| crystal | symmetry | system | method | remark | result |
|---|---|---|---|---|---|
| CdGe0.65Sn0.35As2 | I-42d | statistically disordered mixed crystal | r²SCAN+rVV10 | - | heat of formation -0.14 eV/atom |
| MgCd3Te4 | P-43m | Mg migration by the interstitial mechanism, charge: 2, path: the easiest | r²SCAN+rVV10 on a learned potential's paths | - | diffusion barrier 0.65 eV |
| Tl2TiO3(100) surface | Pnma | O termination above TlO, from the bulk band edges | r2SCAN | - | ionisation energy 5.04 eV |
| defect chalcopyrite zinc aluminum selenide | - | Se-on-Zn antisite defect, optimal growth conditions for forming the defect | r²SCAN with HSE06 band edges | further charges may be stable | ΔEf(q = +2) with the Fermi energy at the VBM 0.19 eV; ΔEf(q = +1) with the Fermi energy at the VBM 0.50 eV; ΔEf(q = 0) with the Fermi energy at the VBM 1.33 eV; ΔEf(q = -1) with the Fermi energy at the VBM 3.39 eV; ΔEf(q = -2) with the Fermi energy at the VBM 5.43 eV |
| SrLaPd4In2 | P-6m2 | (10-10) surface, ending in half a plane of In over LaPd2 | r2SCAN | - | WF 3.77 eV |
| Ta3Si2(100) surface | P4/mbm | a half-occupied layer of Ta termination above Si | r2SCAN | - | surface formation energy 2.52 J m-2 |
| 2H-tungsten diselenide | - | complex formed by Cl incorporated on the Se sublattice and O incorporated on the Se sublattice | r2SCAN | - | donor level (0/+) above Ev 0.96 eV |
| A-phase vanadium dioxide(001) surface | P4/ncc | VO2 termination above VO2 | r²SCAN+U | - | magnetic moment within the atomic spheres of the uppermost V atoms 0.77 μ_B |